Calculated properties

With RPBE, we obtain for a Si dangling bond (backed by two N and one O) near the interface of Si4O5N2 on Si(001) (1.9 Å into the amorphous Si4O5N2 from interface 1, total charge 0, reaction: Si-H + HF → Si-F + H2) (remark: one path at one site in one model; not checked against measurements) an energy of the reaction's starting structure, taking the isolated uncharged passivated site plus HF in vacuum as zero of -0.06 eV, an E_TS − [E(neutral passivated site) + E(HF, gas)] of 1.63 eV, a final-state energy minus the summed energies of the separate neutral passivated site and gas-phase HF molecule of -0.93 eV and a ΔE of reaction, isolated reactants to isolated products of -1.03 eV.
With hybrid DFT (HSE06), we obtain for the dangling bond of a carbon antisite (top-layer silicon site, bonded to three carbon atoms) near the polar-face 4H-SiC–SiO2 interface of model 4 (0.9 Å into the 4H-SiC from interface 1, the Si face, (0001), of 4H-SiC against SiO2, total charge 0, reaction: C-H + HF → C-F + H2) (remark: one path at one site in one model; an end point may not be fully relaxed; not checked against measurements) an energy of the reaction's starting structure, taking the isolated uncharged passivated site plus HF in vacuum as zero of 0.29 eV, a final-state energy minus the summed energies of the separate neutral passivated site and gas-phase HF molecule of 1.37 eV and a ΔE of reaction, isolated reactants to isolated products of 1.09 eV.
Calculations on threefold-coordinated Si atom bonded to two Si and one O, close to the SiO2/Si(001) interface (1.2 Å into the Si from interface 1, total charge 0, reaction: Si-H + HF → Si-F + H2) with RPBE (remark: one path at one site in one model; the reactants have a lower arrangement; not checked against measurements) yield an energy of the reaction's starting structure, taking the isolated uncharged passivated site plus HF in vacuum as zero of 0.58 eV.
Calculations on an interfacial Si dangling bond with two Si and one O neighbours at SiO2 on Si0.75Ge0.25(001) coherently strained to Si (0.7 Å into the Si0.75Ge0.25 from interface 2, total charge 0, reaction: Si-H + HF → Si-F + H2) with r2SCAN+rVV10 (remark: one path at one site in one model; an end point may not be fully relaxed; not checked against measurements) yield an energy of the reaction's starting structure, taking the isolated uncharged passivated site plus HF in vacuum as zero of -0.17 eV, an E_TS − [E(neutral passivated site) + E(HF, gas)] of 1.06 eV and a ΔE of reaction, isolated reactants to isolated products of -1.20 eV.